DFT results

Q: What does r²SCAN + one-dimensional multiphonon theory with HSE06 coupling give for Au on Hf's site in monoclinic HfO2 [P21/c] (net spin 0 μB at charge -1 and 1 μB at charge -2) (remark: other routes probably dominate; depends on where the coupling is taken; such values missed their lab check badly, and real capture can be far faster)?
A: The direct NMP electron capture cross section, 300 K, charge state -1 is 9.8e-20 cm².